* Zr2Te (100) surface [#12], 7.6 Å film: HSE06 work function φ 4.01 eV
* Ni3Fe [#8], neutral C interstitial, 32-atom cell, Ni-rich: r2SCAN+rVV10 (remark: doubtful: it includes the strain energy of another functional's geometry) defect formation energy 1.16 eV
* Ti4RuPd (110) surface [#123], 6.5 Å film: GGA-PBEsol density of states within about 0.2 eV of the Fermi energy 1.611 states/eV per atom
* Mg3Y3IrPt2 [#189]: MACE-MPA-0 (machine-learned potential) E_form -0.86 eV atom⁻¹